Calculated properties

At the MACE-MPA-0 (machine-learned potential) level, the (110) facet of Cu2AgMg3 (P4/mmm) (thickness t = 8.8 Å) shows a specific surface energy of 0.84 J/m^2.
According to r2SCAN meta-GGA, manganese at the tungsten position (next to 6 Si, 2 Ti and 4 W) in V3Ti3W2Si8 (Pmm2) (1-in-4 replacement) has a lattice parameter along the a axis of 2.921 Å, a b-axis lattice constant of 7.899 Å, a unit cell dimension c of 9.602 Å, a mean dopant–neighbour distance over the 12 closest atoms of 2.657 Å and a relative change in volume per atom of -1.418 %.
According to r2SCAN meta-GGA, nickel at the ruthenium position (next to 6 Ru and 8 Ti) in Ru3Ti2Sc (P4/mmm) (1-in-12 replacement) has a lattice parameter along the a axis of 3.097 Å, a unit cell dimension c of 9.371 Å, a mean dopant–neighbour distance over the 14 closest atoms of 2.842 Å and a relative change in volume per atom of -0.256 %.
At the DFT (PBEsol) level, Y2ScAlN4 (C2/m) shows a lattice parameter along the a axis of 10.68 Å, a b-axis lattice constant of 3.236 Å, a unit cell dimension c of 5.662 Å, a ρ_calc of 5.259 g/cm³, a mean distance to the closest neighbouring atom of 2.241 Å and a lattice parameter β (conventional cell) of 99.32 °.
According to r2SCAN meta-GGA, the (11-20) facet of Cd4S3Te (R3m) (thickness t = 8.5 Å) has a calculated smallest valence-to-conduction band gap at the same k-point of 1.807 eV.
According to DFT-LDA, the (111) facet of Te (Pm-3m) (thickness t = 9.1 Å) has a specific surface energy of 0.55 J/m^2.
According to r2SCAN meta-GGA, neutral antisite zinc on the nickel sublattice in Zn3Ni2PtZr3 (P31m) (calculated in a cell of 27 atoms) has an average displacement of first-nearest-neighbor atoms away from the defect site of 0.063 Å and a largest atomic shift in the host crystal of 0.104 Å.
At the r2SCAN meta-GGA level, Ir substituting for Ru in RuAgF6 (P-31c) (1 in 6) shows a net spin magnetic moment per cell of 17 μB and a largest atomic spin magnetic moment of 1.790 μB.
According to DFT (PBEsol), GaIn4 (P-1) has an average volume per atom of 24.1 A^3/atom.
According to HSE06+D3(BJ), gallium at the titanium position in CdI2-type TiTe2 (1-in-9 replacement) has a ΔE_sub of 2.57 eV.
At the r2SCAN+rVV10 level, AlNiLa3S7 (P63) (remark: not the ground state) shows a largest atomic spin magnetic moment of 1.420 μB.
According to optB88-vdW, In2GaBSb4 (Pm) has an electronic density of states near the Fermi level (within about 0.4 eV) of 0.152 states/eV per atom.
According to r2SCAN meta-GGA, cesium at the barium position in Sn4Ag3AuBa2 (C222) (1-in-6 replacement) has a ΔE_sub of 2.15 eV.
At the DFT-LDA level, Mn substituting for Cu in CoCuSn4 (P4/mmm) (1 in 4) shows an electronic density of states near the Fermi level (within about 0.4 eV) of 0.549 states/eV per atom, a spin polarisation near the Fermi level of -9.36 % and a largest atomic spin magnetic moment of 2.511 μB.
According to WC, Al10Ag5Cd (Cm) (long dopant–dopant distance) has an electronic density of states near the Fermi level (within about 0.4 eV) of 0.343 states/eV per atom.
According to DFT-LDA, a neutral missing tantalum atom in FeTaAs (Pnma) (24-atom host supercell, chemical potentials taken from the elemental phases) (remark: doubtful: it includes the strain energy of another functional's geometry) has a defect formation enthalpy ΔH_f of 1.61 eV.
At the GAM level, Bi substituting for Te (next to 3 Ge and 3 Sb) in GeSb2Se2Te2 (Cm) (1 in 12) (remark: doubtful: it includes the strain energy of another functional's geometry) shows a ΔE_sub of 0.81 eV.
According to DFT (PBEsol), Zr3MgN (Pm-3m) has an electronic density of states near the Fermi level (within about 0.4 eV) of 0.546 states/eV per atom.
According to HSE06 hybrid DFT, VTi2Si2Ge (Cmmm) has an electronic density of states near the Fermi level (within about 0.4 eV) of 0.441 states/eV per atom.
At the DD-RSH-CAM level, iridium at the tin position in SnZnCu2S4 (I-4) (1-in-4 replacement) (remark: doubtful: the run may have ended in a false, metastable or unconverged electronic or spin state) shows a calculated max. energy gap near E_F of 0.283 eV and a calculated energy of the lowest unoccupied state relative to the highest occupied state of 0.000 eV.
According to HSE06 hybrid DFT, a neutral missing ruthenium atom in InRuNb6 (Pm-3) (calculated in a cell of 32 atoms) has an electronic density of states near the Fermi level (within about 0.4 eV) of 0.704 states/eV per atom.
At the DFT (PBEsol) level, Hf substituting for Nb in Ta3NbMo4 (P4/mmm) (1 in 4) shows an electronic density of states near the Fermi level (within about 0.4 eV) of 0.745 states/eV per atom.
At the rev-vdW-DF2 level, a free-standing 2D crystal of ScSiTe3 (P-31m) (1 ML) shows an E_f of -0.59 eV atom⁻¹.
At the HSE06 hybrid DFT level, the (001) facet of ZrGd2O5 (Cmcm) (thickness t = 10.9 Å) shows a total magnetic moment per atom of 1.75 μ_B/atom.